DFT results

* ZnAlAsSe (P-3m1, #164): HSE06 with spin-orbit coupling where it matters, at 300 K density-of-states mass of the holes in HSE06 0.83 mₑ
* LuHfNb3W3O20 (Cmm2), carriers: holes: HSE06 with spin-orbit coupling where it matters, at 300 K density-of-states mass of the holes in HSE06 6.55 mₑ
* PaNb3O10 (P6/mmm, #191): HSE06 with spin-orbit coupling where it matters, at 300 K density-of-states mass of the holes in HSE06 3.60 mₑ
* ordered Hg0.5Zn0.5BeTe2 (Pc, #7): HSE06 with spin-orbit coupling where it matters, at 300 K density-of-states mass of the holes in HSE06 0.40 mₑ, density-of-states mass of the electrons in HSE06 0.65 mₑ
* SnP (R3m, #160), carriers: holes: HSE06 with spin-orbit coupling where it matters, at 300 K density-of-states mass of the holes in HSE06 0.48 mₑ
* ZnRe2O8 (P-3m1, #164): HSE06 with spin-orbit coupling where it matters, at 300 K density-of-states mass of the holes in HSE06 9.97 mₑ
* Dy2Ge2O7 (Fd-3m): HSE06 with spin-orbit coupling where it matters, at 300 K (remark: without spin-orbit coupling) density-of-states mass of the holes in HSE06 9.83 mₑ
* α-GeTe (R3m): hybrid DFT (HSE06) density-of-states mass of the holes in HSE06 0.83 mₑ, complexity factor of the holes in HSE06 8.4, hole mass in HSE06, in the lightest direction 0.18 mₑ, hole mass in HSE06, in the heaviest direction 0.25 mₑ, least vertical distance from the holes' band to the next, near its edge, in HSE06 1.54 eV, assured complexity factor of the holes in HSE06 8.4
* BeGa2S4 (I-4, #82), carriers: holes: HSE06 with spin-orbit coupling where it matters, at 300 K density-of-states mass of the holes in HSE06 1.29 mₑ
* BaSnO2 (Cc, #9): HSE06 with spin-orbit coupling where it matters, at 300 K density-of-states mass of the holes in HSE06 1.07 mₑ
* Sr3AgHBrF3 (Imm2, #44): HSE06 with spin-orbit coupling where it matters, at 300 K density-of-states mass of the holes in HSE06 1.51 mₑ
* rhombohedral perovskite HgTiO3 (R-3c, #167): hybrid DFT (HSE06) density-of-states mass of the holes in HSE06 2.84 mₑ, complexity factor of the holes in HSE06 1.1, hole mass in HSE06, in the lightest direction 2.45 mₑ, hole mass in HSE06, in the heaviest direction 3.23 mₑ, least vertical distance from the holes' band to the next, near its edge, in HSE06 0.08 eV, assured complexity factor of the holes in HSE06 1.1
* Sm2O2Te (I4/mmm, #139): HSE06 with spin-orbit coupling where it matters, at 300 K (remark: without spin-orbit coupling) density-of-states mass of the holes in HSE06 2.60 mₑ, density-of-states mass of the electrons in HSE06 5.15 mₑ
* Tl2SrTe2 (P4/nmm): HSE06 with spin-orbit coupling where it matters, at 300 K density-of-states mass of the holes in HSE06 1.44 mₑ, density-of-states mass of the electrons in HSE06 0.77 mₑ
* Hg3V2O6 (C2/m, #12): HSE06 with spin-orbit coupling where it matters, at 300 K density-of-states mass of the holes in HSE06 1.81 mₑ
* Be3H2F4 (C2, #5): HSE06 with spin-orbit coupling where it matters, at 300 K density-of-states mass of the holes in HSE06 6.94 mₑ